r²SCAN gives RaBaCuInS4 (P2_1/c) (non-spin-polarized) a mean atomic volume of 26.5 A^3/atom.
r2SCAN+rVV10 gives GaSnSbSe5 (P2_1/m) a mean atomic volume of 28.4 A^3/atom.
r²SCAN predicts that Zr5Al3C2 (Cmcm) has a mean atomic volume of 17.3 A^3/atom.
r2SCAN+rVV10 gives AuAlP2 (P4_2/ncm) (non-spin-polarized) a mean atomic volume of 23.6 A^3/atom.
r2SCAN+rVV10 predicts that Cs3BaSrAu4Bi (R3m) has a mean atomic volume of 34.6 A^3/atom.
r2SCAN+U gives CoMn2O5 (Cc) a mean atomic volume of 9.4 A^3/atom.
r²SCAN gives V3Mn2Fe (Pm) a mean atomic volume of 12.7 A^3/atom.
r²SCAN predicts that Na2W4O13 (C2/m) has a mean atomic volume of 13.7 A^3/atom.
r²SCAN gives HfPt6In (Fm-3m) a mean atomic volume of 16.1 A^3/atom.
r²SCAN predicts that CoAl2Si (P2_1/c) has a mean atomic volume of 13.5 A^3/atom.
r²SCAN predicts that Ca2InGaON2 (Pnma) has a mean atomic volume of 14.6 A^3/atom.
r²SCAN gives Sr2CoN2 (I4/mmm) a mean atomic volume of 18.6 A^3/atom.
r2SCAN+rVV10 gives Ag2ZnSnS3 (P1) a mean atomic volume of 21.0 A^3/atom.
r²SCAN gives YSc5N6 (C2/m) a mean atomic volume of 11.9 A^3/atom.
r²SCAN gives Ca2MoCu (Pmma) a mean atomic volume of 27.5 A^3/atom.
r²SCAN gives Zr2W3B3 (Cmcm) a mean atomic volume of 13.1 A^3/atom.
r2SCAN+rVV10 gives MgZrAs2Se6 (P-3m1) a mean atomic volume of 23.3 A^3/atom.
r²SCAN gives La2WO5 (P42/m) a mean atomic volume of 15.3 A^3/atom.
r²SCAN gives SrMo2O7 (Ama2) a mean atomic volume of 16.8 A^3/atom.
r2SCAN+U gives SrCo2GeO6 (P-31m) (no spin) a mean atomic volume of 12.4 A^3/atom.
r²SCAN predicts that CrSi3 (P-1) has a mean atomic volume of 14.0 A^3/atom.
r2SCAN+rVV10 gives IrTaO5 (P-1) a mean atomic volume of 11.4 A^3/atom.
r²SCAN gives Th2TaOs5B2O2 (I4/mmm) a mean atomic volume of 15.2 A^3/atom.
r2SCAN+rVV10 predicts that CuWF8 (P-1) has a mean atomic volume of 13.2 A^3/atom.